crystal  space group  system  theory  lowest optical phonon frequency at Γ (imaginary shown as negative) [1/cm]
alpha-GeTe  R3m  -  DFT-PBEsol  75.66
N  C2/c  at 8 GPa  rVV10  130.3